FeTiV4 [C2/m] was studied in r²SCAN, where its titanium 3d occupation number per atom equals 2.9, its centre of gravity of the occupied Ti 3d states with respect to the Fermi energy equals -1.66 eV, its vanadium 3d occupation number per atom equals 4.0, its centre of gravity of the occupied V 3d states with respect to the Fermi energy equals -1.41 eV, its iron 3d occupation number per atom equals 6.8 and its centre of gravity of the occupied Fe 3d states with respect to the Fermi energy equals -2.36 eV.